Compound; Space group; Case; Functional; E_vac − E_VBM [eV]
(1 0 0) tetragonal ordered Ga0.8Al0.2P surface; I-4m2; 3.9 Å thick; PBEsol; 5.68